First-principles data

| Crystal | Space group | System | Method | Distance of the Gd atom from the lattice site, charge 0 [Å] |
|---|---|---|---|---|
| B-Nb2O5 | C2/c | Gd on Nb's site | r2SCAN | 0.04 |